Computed values

dhcp Co by PBE => density of states N(E) averaged over approximately E_F ± 0.2 eV 0.893 states/eV per atom, mean Fermi speed 3.319 10⁵ m/s, spin polarization near the Fermi level -65.74 %, largest local magnetic moment (spin contribution) 1.666 μ_B [measured: Co (phase not stated): ordered moment = 1.71 μB (for Co, net of 3d and 4s parts, neutron diffraction)]
SrAl2TiO6 (P4/mmm, tetragonal) by MACE-MPA-0 (machine-learned potential) => lowest q = 0 optical phonon frequency ν_opt (minus sign if imaginary) -314.6 cm-1